Simulation summary

ordered Ba0.75Ca0.25S (Cmmm, #65) was studied in WC (remark: doubtful), where its electron effective mass equals 0.44 electron masses.

the ordered GeS0.5Te0.5(010) surface (P2_1/m, #11) (d_slab = 8.0 Å) was studied in DFT-HSE06, where its mean distance to the nearest neighbour equals 2.485 Å, its distance between the film's outermost nuclei equals 6.297 Å and its shortest distance between two atoms equals 2.313 Å.

A neutral indium-on-phosphorus antisite defect (site 3 of 7) in Al2Ga4InP7 (R3m, #160) (42-atom supercell) was studied in DFT-HSE06, where its calculated widest gap near the Fermi level equals 0.778 eV and its calculated gap between filled and empty levels equals 0.000 eV.

Within DFT-PBEsol, a neutral tin-on-palladium antisite defect in SnGaZn2Pd4 (P4/mmm, #123) (32-atom host supercell, chemical potentials taken from the elemental phases) is found to have a formation energy of 2.15 eV.

Sc4In2Al2ON7 (Cm) (close pair) was studied in N12 (remark: doubtful: it includes the strain energy of another functional's geometry), where its interaction energy of the pair (negative for attraction) equals 0.344 eV.

the ordered Rb0.5Na2.5As(010) surface (Immm, #71) (d_slab = 13.4 Å) was studied in DFT-PBEsol, where its electron affinity equals 2.52 eV.

Within DFT-HSE06, Zn2Ru2YC (P4/mmm, #123) is found to have an elastic constant C33 of 241.6 GPa, an elastic constant C44 of 65.92 GPa and a Poisson's ratio (Hill average) of 0.267.

Within DFT-r2SCAN, the Al4NiRh2(11-20) surface (R-3m, #166) (d_slab = 10.3 Å) is found to have a surface energy of 1.85 J/m².

Within DFT-PBEsol, the CuPdHf(110) surface (P4/mmm, #123) (d_slab = 7.1 Å) is found to have a surface energy of 1.76 J/m².

Within DFT-HSE06, the (001) surface of Ba2NiO4 (I4/mmm) (19.3 Å film) is found to have a calculated band gap of 0.00 eV.

ZnGePAs (Cc, #9) was studied in optB88-vdW, where its calculated widest gap near the Fermi level equals 0.726 eV and its calculated gap between filled and empty levels equals 0.726 eV.

Within MACE-MPA-0 (machine-learned potential), In3Rb2 (I4/mmm, #139) is found to have a formation energy of -0.14 eV per atom.

A neutral aluminum-site vacancy in AlCoRu (F-43m, #216) (24-atom supercell) was studied in DFT-PBEsol, where its density of states within about 0.4 eV of the Fermi level equals 1.297 states/eV per atom, its spin polarisation near the Fermi level equals 2.19 %, its net spin moment of the cell equals 3.748 μB and its largest spin moment on one atom equals 1.702 μB.

Within SG4, a neutral magnesium-site vacancy in Zr4Mg3 (P6_3/m, #176) (Zr-rich limit, 28-atom supercell) is found to have a formation energy of 1.92 eV.

RuCo2Cu4Au2 (Immm) was studied in PET-OMat-S (machine-learned potential), where its elastic Debye temperature equals 292.1 K.

Within BEEF-vdW, B19 PtV (remark: doubtful: it includes the strain energy of another functional's geometry) is found to have a formation energy of -0.49 eV per atom.